According to rVV10, AuN2Te (#2) has a bulk modulus of 11 GPa.

According to GGA-PBEsol, NbFeAs (F-43m) has a bulk modulus of 209 GPa.

At the SevenNet-0 (machine-learned potential) level, CuScAl4O8 (#160) shows a bulk modulus of 192 GPa.

At the GGA-PBEsol level, KAuF6 (R-3) shows a bulk modulus of 14 GPa.

According to HSE, Ti2TaAl5 (#47) has a bulk modulus of 129 GPa.

At the GGA-PBEsol level, AgPdSn (#38) shows a bulk modulus of 117 GPa.

At the HSE level, MoZn2Ga (#123) shows a bulk modulus of 147 GPa.

At the MACE-MPA-0 (machine-learned potential) level, MgFeO2 (#123) shows a bulk modulus of 129 GPa.

According to r²SCAN, Al2Te3 (Imm2) has a bulk modulus of 26 GPa.

According to PET-OMat-S (machine-learned potential), Cu2GeSSe2 (#36) has a bulk modulus of 63 GPa.

According to PET-MAD-S 1.6+D3(BJ) (machine-learned potential), Cs2SrCdCl6 (Fm-3m) has a bulk modulus of 29 GPa.

According to PET-OMAD-S (machine-learned potential), NbAl7 (#10) has a bulk modulus of 99 GPa.

According to EAM (force field), AgAu3Al (#8) (remark: doubtful: it relaxed to a cell whose proportions differ from the given one's by over 8%) has a bulk modulus of 134 GPa.

At the MACE-MPA-0 (machine-learned potential) level, CuHg2BSe4 (#82) shows a bulk modulus of 57 GPa.

According to PET-OMAD-S+D3(BJ) (machine-learned potential), Y2H2Te3Se (#6) (remark: doubtful: it relaxed to a cell whose proportions differ from the given one's by over 8%) has a bulk modulus of 29 GPa.

According to GGA-PBEsol, TaRu4Al3 (#123) has a bulk modulus of 238 GPa.

At the MACE-MPA-0 (machine-learned potential) level, MnCu8 (#139) (remark: not the ground state) shows a bulk modulus of 129 GPa.

According to PET-OMat-S (machine-learned potential), MoNi2Zn (#123) has a bulk modulus of 186 GPa.

According to r²SCAN, SnSi5C6 (#1) has a bulk modulus of 188 GPa.

At the GGA-PBEsol level, YScAs2O8 (#119) shows a bulk modulus of 142 GPa.

According to PET-OMat-S (machine-learned potential), TiSnTe (#129) has a bulk modulus of 76 GPa.

According to GGA-PBEsol, ZnSbTe (Pmn21) has a bulk modulus of 52 GPa.

At the HSE level, MnPbAl2 (#139) shows a bulk modulus of 52 GPa.

At the GGA-PBEsol level, Mg2La3Sn (#65) shows a bulk modulus of 42 GPa.

According to GGA-PBEsol, HfTaMo2 (Fm-3m) has a bulk modulus of 207 GPa.

According to LDA, Cu2SnCl6 (#148) has a bulk modulus of 30 GPa.

At the LDA level, MgY3O (#221) shows a bulk modulus of 80 GPa.

According to GGA-PBEsol, ordered In0.5Ga0.5Al2PBi2 (#8) has a bulk modulus of 51 GPa.

At the GGA-PBEsol level, BaRu2GeP (#107) shows a bulk modulus of 79 GPa.

At the PET-OMat-S (machine-learned potential) level, ZnIn2SSe3 (#1) shows a bulk modulus of 30 GPa.

At the rigid-ion Morse (force field) level, Ba3MgO4 (#65) shows a bulk modulus of 56 GPa.

At the GGA-PBEsol level, MgScIrSi (#216) shows a bulk modulus of 147 GPa.